- SiO2(101) (α-cristobalite, single SiOH: 4.9 nm⁻²), C atom (in C4H11OSi; bonded to 3 H and C) of the adsorbed product of the step O-H* + SiMe3(OEt) → O-SiMe2(OEt)* + CH4, θ = 0.61 nm⁻²: PBEsol ΔSCF on r²SCAN+rVV10 geometries (remark: its lab check passed, but had no case like this; the product may have lower forms) BE(C 1s) relative to E_vac of the surface prior to adsorption (single-line experimental calibration) 290.70 eV